Calculated properties

According to PBE+D3(BJ), Be2BrCl3 in Cm has a K0 of 11 GPa. According to MACE-MPA-0 (machine-learned potential), Lu2TaNbO8 in Immm has a K0 of 178 GPa. At the EAM (force field) level, L12 PtAu3 shows a K0 of 141 GPa. According to PBEsol, trigonal Y3Si2I in No. 164 has a K0 of 50 GPa. At the rigid-ion Morse (force field) level, orthorhombic GeSnSi2O8 in No. 47 shows a K0 of 278 GPa. According to PET-OMat-S (machine-learned potential), monoclinic ordered Hf0.125Zr0.875Si in No. 5 has a K0 of 139 GPa. According to SevenNet-l3i5 (machine-learned potential), LuLaPt2Bi2 in R3m has a K0 of 80 GPa. According to SevenNet-0 (machine-learned potential), orthorhombic CuAuIn2 in No. 65 has a K0 of 72 GPa. According to PBEsol, orthorhombic TaMoC2 in No. 44 has a K0 of 337 GPa. According to PET-OMat-S (machine-learned potential), tetragonal YLuV2O8 in No. 82 has a K0 of 144 GPa. At the PET-OMat-S (machine-learned potential) level, orthorhombic ordered PtGe0.5Si0.5 in No. 51 shows a K0 of 156 GPa. According to MACE-MPA-0 (machine-learned potential), Al2NP in R-3m has a K0 of 115 GPa.